orthorhombic Lu2Sc2S4BrCl3 [Fmm2] was studied in SCAN+rVV10, where its energy of mixing from LuScS2Br2 and LuScS2Cl2 in the Pmm2 structure equals 2.957 meV/atom.